Simulation summary

Task: estimate the DFT-r2SCAN result for LaCo5P2 [Immm, #71].
Answer: states at the Fermi level per eV per atom of its element (La 5d) 0.43, states at the Fermi level per eV per atom of its element (La 4f) 0.080, states at the Fermi level per eV per atom of its element (Co 3d) 0.81 and states at the Fermi level per eV per atom of its element (P 3p) 0.21

Task: estimate the DFT-r2SCAN result for Mg5Ga2 (pentamagnesium digallide) [C2/c, #15].
Answer: states at the Fermi level per eV per atom of its element (Ga 4s) 0.043 and states at the Fermi level per eV per atom of its element (Ga 4p) 0.51

Task: estimate the DFT-r2SCAN result for TiPdBi [I4/mmm, #139].
Answer: states at the Fermi level per eV per atom of its element (Ti 3d) 0.92, states at the Fermi level per eV per atom of its element (Pd 4d) 0.29, states at the Fermi level per eV per atom of its element (Bi 6s) 0.031 and states at the Fermi level per eV per atom of its element (Bi 6p) 0.44

Task: estimate the DFT-r2SCAN result for La3Y2NpN6 [C2/m, #12].
Answer: states at the Fermi level per eV per atom of its element (La 5d) 0.32, states at the Fermi level per eV per atom of its element (La 4f) 0.036, states at the Fermi level per eV per atom of its element (Y 4d) 0.20, states at the Fermi level per eV per atom of its element (Np 6d) 0.13, states at the Fermi level per eV per atom of its element (Np 5f) 0.39 and states at the Fermi level per eV per atom of its element (N 2p) 0.041